- Ta8Sn (space group I4/mmm), (110) surface, thickness t = 13.9 Å: r²SCAN+SOC average DOS within approximately ±0.2 eV of the Fermi level 1.054 states/eV per atom
- RuB2, (110)-cut slab, ca. 7 Å thick, outermost boron exchanged for carbon: r2SCAN average DOS within approximately ±0.2 eV of the Fermi level 0.321 states/eV per atom
- TiNi2Si2 (space group P4/nmm): vdW-DF3-opt1 average DOS within approximately ±0.2 eV of the Fermi level 0.587 states/eV per atom
- Pt6Cu5Al (space group Cmmm), (010) surface, 11.7 Å film: r2SCAN average DOS within approximately ±0.2 eV of the Fermi level 0.473 states/eV per atom
- InSn2 (space group I4/mmm): LDA average DOS within approximately ±0.2 eV of the Fermi level 0.531 states/eV per atom
- CaPtP (space group P-6m2), (11-20) surface, thickness t = 22.1 Å: PBEsol average DOS within approximately ±0.2 eV of the Fermi level 0.481 states/eV per atom
- CaNiO3 (space group R-3c), (11-20) surface, thickness t = 8.0 Å: BEEF-vdW average DOS within approximately ±0.2 eV of the Fermi level 0.803 states/eV per atom
- Mg3La, (0001) film, about 8 Å thick: vdW-DF-cx (remark: doubtful) average DOS within approximately ±0.2 eV of the Fermi level 0.938 states/eV per atom
- Hf2TiVN4 (space group R-3m), (11-20) surface, thickness t = 7.7 Å: PBEsol average DOS within approximately ±0.2 eV of the Fermi level 0.549 states/eV per atom, spin polarization near EF 4.42 %, maximum atom-resolved spin moment 0.503 μ_B
- TiNb2 (space group I4/mmm), (100) surface, thickness t = 11.4 Å: PBEsol average DOS within approximately ±0.2 eV of the Fermi level 1.212 states/eV per atom
- MgNiP (space group P4/nmm), (100) surface, 9.4 Å film: r²SCAN+rVV10 average DOS within approximately ±0.2 eV of the Fermi level 0.589 states/eV per atom
- perovskite SrIrO3 (space group Pnma), (100) surface, thickness t = 8.4 Å: r2SCAN (remark: doubtful: the cells may differ in a second way, such as a distortion that only some of them made, so their differences needn't come from the stated change) average DOS within approximately ±0.2 eV of the Fermi level 0.598 states/eV per atom
- MoCoSi (space group F-43m), (110) surface, thickness t = 3.9 Å: PBEsol average DOS within approximately ±0.2 eV of the Fermi level 1.211 states/eV per atom, spin polarization near EF -1.64 %, maximum atom-resolved spin moment 0.055 μ_B
- Mg4Pt2Ga3 (space group C2/m), (001) surface, thickness t = 10.9 Å: EV93 (remark: doubtful) average DOS within approximately ±0.2 eV of the Fermi level 0.401 states/eV per atom
- La3RuSn, (010)-cut slab, thickness ≈ 7 Å, indices referred to the ordered cell: PBEsol+SOC average DOS within approximately ±0.2 eV of the Fermi level 0.856 states/eV per atom
- MgHfSb (space group P4/nmm): PBEsol+SOC average DOS within approximately ±0.2 eV of the Fermi level 0.297 states/eV per atom